Calculations on the GaIn2P3(100) surface (Imm2, orthorhombic) (6.0 Å thick film) with HSE06@PBE yield a theoretical lowest direct band-gap energy E_dir of 1.607 eV.
With DFT (PBE), we obtain for SnBaS2 (P21/c, monoclinic) an E_f of -1.32 eV atom⁻¹.
Calculations on a neutral selenium antisite on the tungsten site (Se_W) (site 3 of 4) in W4S3Se5 (P3m1, trigonal) (simulation box of 36 atoms) with PBE+D3(BJ) yield a total spin magnetic moment of the cell of 0.092 Bohr magnetons and a maximum local spin moment of 0.025 Bohr magnetons.
Calculations on the rutile VO2(100) surface (P42/mnm, tetragonal) (9.2 Å thick film) with DFT (PBE) yield a density of states within about 0.2 eV of the Fermi energy of 0.409 states/eV per atom, a spin polarization around the Fermi energy of 97.91 % and a maximum local spin moment of 1.002 Bohr magnetons.